{"formula": "Pb/Cu(100) (single adatom)", "xc": "transition-state theory on r²SCAN+rVV10", "remark": "this method missed its lab check on barriers", "k_hop per path along the easiest direction (T = 25 °C) [s⁻¹]": 890000, "k_hop per path along the easiest direction (T = 100 °C) [s⁻¹]": 1.6e+07, "k_hop per path along the easiest direction (T = 250 °C) [s⁻¹]": 4.1e+08, "k_hop per path along the easiest direction (T = 400 °C) [s⁻¹]": 2.5e+09}
{"formula": "single Ag atom adsorbed on the Au(111) surface at a biaxial tensile strain of 3%", "xc": "transition-state theory on PBEsol with r²SCAN+rVV10's prefactor", "remark": "not checked against measurements; only a scale, as the barrier is under 3 kT", "k_hop per path along the easiest direction (T = 250 °C) [s⁻¹]": 1.6e+11, "k_hop per path along the easiest direction (T = 400 °C) [s⁻¹]": 2.8e+11}